Computed values

## bare (1̄11) surface of monoclinic ZrO₂, reaction Zr* + 2 Al(C2H5)3(g) → [2 Al in Zr's place, with 2 C2H5 adsorbed]* + Zr(C2H5)4(g) at a top Zr atom (originally bonded to 6 O), 1.33 nm² slab cell
ωB97M-V//r²SCAN+rVV10 results
remark: not checked against measurements; a state may be metastable
calculated reaction energy of the conversion reaction: -0.64 eV

## Ge(001) surface with a 2×1 surface unit cell and Cl termination, neutral Te atom on Ge's site, in-plane supercell area 1.28 nm²
r²SCAN+rVV10 results
remark: this method missed its lab check
segregation energy from the ninth to the top atomic layer, negative if favourable: -1.76 eV
second-layer (first subsurface layer) segregation energy, referenced to the ninth layer, negative if favourable: -1.25 eV
layer-9-to-layer-3 segregation energy, inter-row position, negative values favour segregation: -0.27 eV
layer-9-to-layer-4 segregation energy, inter-row position, negative values favour segregation: -0.25 eV
energy change on moving the atom from the ninth to the fourth layer, beneath a dimer row: 0.01 eV
E(layer 6) − E(layer 9): -0.04 eV

## gas-phase ligand exchange Ir(EtCp)(CO)2 + Al(CH3)3 → Ir(CH3)(CO)2 + Al(EtCp)(CH3)2
ωB97X-D3(BJ) results
distance between the Ir and C atoms of the reacting bond in the first reactant: 2.23 Å
Ir-C Mayer BO (reacting bond, reactant 1): 1.79
Hirshfeld stockholder charge of the first reactant's iridium atom: 0.04 e
separation between the Al and C atoms of the second reactant's reacting bond: 1.96 Å
Mayer bond order (MBO) of the reactive Al–C bond in the second reactant: 1.05
q(Al) (Hirshfeld, second reactant): 0.59 e

## intermediate (INT) along the aqueous-phase pathway for In–P bond breaking by the OH⁻ anion in the In(OH)₂(H₂O)-PH₂ cluster model of InP, no further explicit waters, etchant at 1 mol/L, hydrolysis; at this point: with the bond broken and no new group other than water on the metal
B3LYP-D4/C-PCM results
r(In–P_leaving): 4.016 Å

## polar orthorhombic Hf₀.₅Zr₀.₅O₂ (space group Pca2₁), (011) film, -1% biaxial strain, Hf₁₆Zr₁₆O₆₄ SQS cell, homogeneous polarization switching with polar and spacer layers interchanged
r²SCAN+rVV10 results
mean anion travel with respect to the cation sublattice: 0.585 Å
average dynamical charge per anion along the switching path: -1.97 e

## amorphous In-Ga oxide (In:Ga = 1:1), O atom (bonded to 1 In and 2 Ga; 2.77 Å from the defect) at an O vacancy with one H 3.7 Å away (charge -1; as H on metal; the missing O was bonded to 1 In and 2 Ga; the metals nearest to the vacant site are In at 1.5 Å, In at 2.0 Å, In at 2.4 Å, In at 3.3 Å and Ga at 3.3 Å)
r2SCAN results
remark: not checked against measurements; a learned potential made the glass; it may ionize in a larger cell; metals trap two of the electrons, and in HSE06 such forms are almost never as stable as charge +1; without the cell's charged background, about 0.2 eV higher per unit of positive charge; with the core hole its sign may differ
initial-state O 1s core-level binding energy shift relative to the O average in the defect-free film: -0.02 eV
change in the atom's initial-state O 1s binding energy on introducing the defect: -0.04 eV

## interstitial Rh in amorphous ZrO₂, charge state +3, ground-state site in each structural model, averaged over models
r2SCAN results
remark: this method missed its lab check; a learned potential made the glass
first-neighbour distance of the Rh atom: 1.99 Å

## fcc Rh Σ3(111)[11̄0] symmetric tilt GB (coherent twin) with Zn solute, substituted for Rh, areal solute concentration 3.2 atoms/nm²
PBEsol + Landauer transport results
remark: the same calculation in r2SCAN missed its lab check on pure metals' clean boundaries; may not be converged
solute-induced increase in specific grain boundary resistance: 0.184 fΩ m²
area-normalized resistance: 0.262 fΩ m²
1 − T̄ (T̄ = mean electron transmission probability): 36.6 %
Landauer conductance per unit cross-sectional area: 1.396 ×10¹⁵ S/m²

## *Mo(NH)I₃ → *Mo(HI)NI₂ on β-Mo₂N(001) (Mo/N termination)
harmonic transition-state theory on r²SCAN+rVV10//rev-vdW-DF2 results
remark: the same calculation in rev-vdW-DF2 missed its lab check on barriers; only an estimate, as no saddle converged
log10 of the reverse rate constant in s⁻¹ at 300 °C: 8.5

## amorphous In-Ga-Zn oxide (In:Ga:Zn = 2:3:1), O atom (bonded to 2 In and 1 Ga; 3.21 Å from the defect) at an O vacancy holding one H (charge +1; as H on metal; the missing O was bonded to 2 In and 2 Ga; nearest metals Ga at 1.9 Å, Ga at 2.2 Å, In at 2.4 Å, In at 2.4 Å and Zn at 3.5 Å)
r2SCAN results
remark: not checked against measurements; a learned potential made the glass; without the cell's charged background, about 0.2 eV higher per unit of positive charge; with the core hole its sign may differ
initial-state O 1s core-level binding energy shift relative to the O average in the defect-free film: 0.58 eV
change in the atom's initial-state O 1s binding energy on introducing the defect: 0.28 eV

## monoclinic HfO₂ (P2₁/c, monoclinic), barium-tin pair (Ba_Hf–Sn_Hf), charge -1, spin 1/2, about C1 symmetry, nucleus: O with 3 Hf at 2.05 to 2.11 Å, 2.61 Å from the atom with the most spin
DD-PBE0 on HSE06 geometries results
isotropic ¹⁷O hyperfine constant A_iso: -7.78 MHz
anisotropic part b of the ¹⁷O hyperfine interaction (A∥ = a_iso + 2b): -4.74 MHz
¹⁷O C_Q: -0.69 MHz
spin density integrated over the atom's Voronoi cell: 0.026 electrons

## clean (101̄0)-oriented AlN surface, surface N atom (bonded to 3 Al, and to C of the adsorbate; 0.1 Å above the adsorbate-free surface's top heavy atom) beside intact adsorbed W(CO)6, adsorbed at a surface density of 1.08 × 10¹⁴ per cm²
r²SCAN+rVV10 results
remark: at best metastable, as a reacted form is lower; a bond of the surface opens
N-Al bond length (min): 1.95 Å
longest N–Al bond length: 1.96 Å
nitrogen–carbon bond distance to the adsorbate: 1.44 Å

## gaseous GaCl3(NMe3), name: trichloro(trimethylamine)gallium
binary-encounter-Bethe (BEB) theory on G0W0 levels//ωB97X-D3(BJ) results
remark: not checked against measurements
Maxwellian electron-impact ionization rate coefficient at T_e = 2 eV: 4.2e-16 m³/s
Maxwellian electron-impact ionization rate coefficient at T_e = 3 eV: 4.1e-15 m³/s
Maxwellian electron-impact ionization rate coefficient at T_e = 5 eV: 2.9e-14 m³/s
Maxwellian electron-impact ionization rate coefficient at T_e = 10 eV: 1.6e-13 m³/s

## α-Al₂O₃, hafnium-hafnium pair (Hf_Al–Hf_Al), charge -2, atom: Hf with 6 O at 2.02 to 2.27 Å, part of the defect
r2SCAN results
net Bader charge on Hf in the ground state: 1.82 e

## reaction in water of the OH⁻ anion with the silicon nitride model compound Si(OH)₃-NHSiH₃ to break the Si–N bond, extra explicit waters: 6, etchant: 1 M, mechanism: associative
LC-ωPBE-D3(BJ)/SMD//B3LYP-D4 results
remark: this method missed its lab check
complexation free energy at 25 °C (reactant complex minus separated reactants): -18.3 kJ mol⁻¹
ΔG(separated reactants → TS1) for Si-O formation with 2 H transfers at 25 °C: 44.2 kJ mol⁻¹
G_rel of the 1st intermediate (adduct, T = 25 °C, referenced to separated reactants): 19.3 kJ mol⁻¹
relative Gibbs energy of TS2 (2 H transfers, 25 °C, separated reactants = 0): 36.4 kJ mol⁻¹
Gibbs free energy of the second intermediate (adduct) relative to the separated reactants at 25 °C: 13.6 kJ mol⁻¹
ΔG of the product complex vs. separated reactants (25 °C): -45.9 kJ mol⁻¹

## diamond cubic Si (Fd3̄m, cubic), zinc-nickel pair (Zn_Si–Niᵢ), charge 0, spin 1, about C3v symmetry, nucleus: Si with 4 Si at 2.34 to 2.36 Å, 4.92 Å from the atom with the most spin, mean of 3 alike
HSE06 results
remark: the ground state is unsure; the isotropic part lacks core polarization
A_iso(²⁹Si): -7.58 MHz
axial component b of the ²⁹Si hyperfine tensor (A∥ = a + 2b): -1.66 MHz